{"compound": "AgGaSi3H2Cl3", "space_group": "P-1", "method": "r2SCAN meta-GGA", "magnetization M [μB per atom]": 0.00}
{"compound": "Lu2Cu3O7", "space_group": "Pnnm", "method": "r2SCAN meta-GGA", "remark": "the magnetic order is undecided", "magnetization M [μB per atom]": 0.09}
{"compound": "K5NaIn2NHS5", "space_group": "P1", "method": "r2SCAN meta-GGA", "magnetization M [μB per atom]": 0.00}
{"compound": "Cu(NO3)2", "space_group": "P21/c", "method": "r²SCAN+rVV10", "remark": "the magnetic order is undecided", "magnetization M [μB per atom]": 0.11}
{"compound": "ThOs2P2", "space_group": "P4/nmm", "method": "r²SCAN+rVV10", "magnetization M [μB per atom]": 0.00}
{"compound": "Mg3InTe4", "space_group": "Pm-3m", "method": "r2SCAN meta-GGA", "magnetization M [μB per atom]": 0.00}
{"compound": "Ni34Zn12N11", "space_group": "Cmmm", "method": "r2SCAN meta-GGA", "magnetization M [μB per atom]": 0.00}
{"compound": "stannite CuZn2InSe4", "method": "r2SCAN meta-GGA", "magnetization M [μB per atom]": 0.00}
{"compound": "Fe2Al2Ge", "space_group": "C2/m", "method": "r2SCAN meta-GGA", "magnetization M [μB per atom]": 0.00}
{"compound": "WNi12Sn2Te2", "space_group": "Amm2", "method": "GGA-PBEsol", "magnetization M [μB per atom]": 0.00}
{"compound": "CuSn2As3", "space_group": "Cc", "method": "r²SCAN+rVV10", "magnetization M [μB per atom]": 0.00}
{"compound": "CaGd3Tb4N8", "space_group": "Cmmm", "method": "r2SCAN meta-GGA", "remark": "4f moments left out", "magnetization M [μB per atom]": 1.25}
{"compound": "BaFe6Co6B6", "space_group": "R-3m", "method": "r2SCAN meta-GGA", "magnetization M [μB per atom]": 0.99}
{"compound": "Cu16Cd8Sn7MoTe24Se7F", "space_group": "Cm", "method": "r²SCAN+rVV10", "remark": "the magnetic order is undecided", "magnetization M [μB per atom]": 0.05}
{"compound": "ThAs2 (thorium diarsenide)", "space_group": "P2_1/m", "method": "r2SCAN meta-GGA", "magnetization M [μB per atom]": 0.00}
{"compound": "HfTi2O6", "space_group": "I4_1/amd", "method": "HSE06 hybrid DFT", "magnetization M [μB per atom]": 0.00}